Computed values

Crystal & Symmetry & Theory & Result \\
\hline
Ga2Al2N3As & Pmm2 & r2SCAN & lowest zone-centre optic mode frequency (negative when imaginary) 100.3 cm^-1 \\
Ba4LiZn & P4/mmm & PET-OMat-S (machine-learned potential) & lowest zone-centre optic mode frequency (negative when imaginary) 25.49 cm^-1 \\
ZrVSb & I4/mmm & HSE06 & lowest zone-centre optic mode frequency (negative when imaginary) 94.24 cm^-1 \\
CdSiCl6 & R-3 & PBEsol & lowest zone-centre optic mode frequency (negative when imaginary) 68.35 cm^-1; relative permittivity εr (electronic contribution, averaged over directions) 4.112; orientationally averaged refractive index in the long-wavelength limit 2.028; Δn (ne − no) 0.061 \\
Pd2CdCu3 & P4/mmm & PBEsol & lowest zone-centre optic mode frequency (negative when imaginary) 100.5 cm^-1 \\
Ti2WNi & Fm-3m & LDA & lowest zone-centre optic mode frequency (negative when imaginary) 193.3 cm^-1 \\
CdHg5S2Te4 & P3m1 & N12 & lowest zone-centre optic mode frequency (negative when imaginary) 16.41 cm^-1 \\
Ir3Cu & P4/mmm & PBEsol & lowest zone-centre optic mode frequency (negative when imaginary) 110.3 cm^-1; e-ph resistivity at 300 K (I ∥ ab) 5.534 uOhm cm; c-axis ρe-ph at 300 K 6.482 uOhm cm; dimensionless electron–phonon coupling λel-ph 0.230; 300 K electron mean free path 11.83 nm \\